With HSE06, we obtain for AlB2N2Sb in P3m1, trigonal a mean density of states in a window of roughly ±0.2 eV centred on E_F of 0.132 states/eV per atom. With HSE12s, we obtain for the Zr-Al compound Zr2Al3 in Fdd2, orthorhombic (-3% biaxial strain in the (001) plane) a mean density of states in a window of roughly ±0.2 eV centred on E_F of 0.419 states/eV per atom. With LDA, we obtain for zirconium cadmium carbide (Zr2CdC) in P6_3/mmc, hexagonal a mean density of states in a window of roughly ±0.2 eV centred on E_F of 0.718 states/eV per atom. Calculations on VTaSiC3 in P3m1, trigonal with r2SCAN yield a mean density of states in a window of roughly ±0.2 eV centred on E_F of 0.432 states/eV per atom. Calculations on the Y-Ag compound YAg5 in C2/m, monoclinic with HISS+SOC yield a mean density of states in a window of roughly ±0.2 eV centred on E_F of 0.348 states/eV per atom. With HISS, we obtain for cobalt palladium platinum sulfide (CoPd2PtS6) in R-3, rhombohedral a mean density of states in a window of roughly ±0.2 eV centred on E_F of 0.312 states/eV per atom. Calculations on Pb3Zn2SeTe4 in R3m, rhombohedral with PBEsol yield a mean density of states in a window of roughly ±0.2 eV centred on E_F of 0.104 states/eV per atom. Calculations on V3PtB4 in Pmmm (-1.5% biaxial strain in the (001) plane) with SOGGA yield a mean density of states in a window of roughly ±0.2 eV centred on E_F of 0.810 states/eV per atom. With MS1, we obtain for nickel germanide (Ni7Ge) in Pmm2, orthorhombic a mean density of states in a window of roughly ±0.2 eV centred on E_F of 0.782 states/eV per atom, a spin polarisation of the electronic states near the Fermi level of -50.69 % and a largest local spin magnetic moment μ_spin of 0.803 μ_B. Calculations on Hf3SSe3Te2 in P3m1, trigonal with r²SCAN-L yield a mean density of states in a window of roughly ±0.2 eV centred on E_F of 0.159 states/eV per atom. With LDA, we obtain for TaNb2Si2 in P4/mbm a mean density of states in a window of roughly ±0.2 eV centred on E_F of 0.624 states/eV per atom. Calculations on barium bismuth oxide (Ba3BiO) in Pm-3m, cubic (+2% biaxial strain in the (111) plane, other dimensions held) with MN12-SX yield a mean density of states in a window of roughly ±0.2 eV centred on E_F of 0.554 states/eV per atom. Calculations on the Ba-Ir-Cu-Al compound Ba2IrCuAl4 in Amm2, orthorhombic (+2.4% biaxial strain in the (100) plane, other dimensions held) with r2SCAN yield a mean density of states in a window of roughly ±0.2 eV centred on E_F of 0.514 states/eV per atom, an elastic strain energy of 10.56 meV atom⁻¹ and an average in-plane normal stress (+ tensile, − compressive) of 2.906 GPa. Calculations on IrO2 in P42/mnm (+3.38% shear strain between [100] and [001]) with r2SCAN yield a mean density of states in a window of roughly ±0.2 eV centred on E_F of 0.475 states/eV per atom, an elastic strain energy of 4.407 meV atom⁻¹ and a shear stress component of 3.942 GPa. Calculations on the Rh-Ni compound Rh5Ni3 in I-4m2, tetragonal with HSEsol yield a mean density of states in a window of roughly ±0.2 eV centred on E_F of 0.613 states/eV per atom, a spin polarisation of the electronic states near the Fermi level of -14.59 % and a largest local spin magnetic moment μ_spin of 1.117 μ_B. With PBEsol, we obtain for potassium nickel sulfide (KNi2S2) in I4/mmm, tetragonal a mean density of states in a window of roughly ±0.2 eV centred on E_F of 1.118 states/eV per atom, an isotropic shear modulus μ (Hill approximation) of 27.00 GPa, an isotropic Young's modulus in the Voigt–Reuss–Hill (VRH) scheme of 68.88 GPa, a single-crystal elastic constant C11 of 109.7 GPa, a single-crystal elastic constant C12 of 29.11 GPa and a single-crystal elastic constant C13 of 34.63 GPa.